DFT results

Task: estimate the ωB97X-D3(BJ) result for gaseous MoCl3(NCMe)⁻ (triplet, rearranged, anion of: (acetonitrile)trichloromolybdenum).
Answer: minimum internuclear distance r_min(Mo–Cl) 2.315 angstrom and Mo–N distance 2.018 angstrom